## 2H-aluminium nitride, Li substitutional on Al complexed with a S substitutional on N (LiAl–SN), charge +1, spin 1, about Cs symmetry, nucleus: Al with 4 N at 1.87 to 1.89 Å, 1.89 Å from the atom with the most spin, mean of 4 alike
DD-PBE0 on HSE06 geometries results
quadrupole coupling constant C_Q(²⁷Al): -3.62 MHz
local spin population from Voronoi analysis: -0.003 electrons

## corundum (aluminum(III) oxide), C substitutional on O complexed with a La substitutional on Al (CO–LaAl), charge +1, spin 1/2, about C1 symmetry, nucleus: Al with 4 O at 1.75 to 2.14 Å and 1 C at 1.94 Å, 1.94 Å from the atom with the most spin
DD-PBE0 on HSE06 geometries results
remark: this charge is never the stable one; the sign means little, as η is near 1
quadrupole coupling constant C_Q(²⁷Al): -9.83 MHz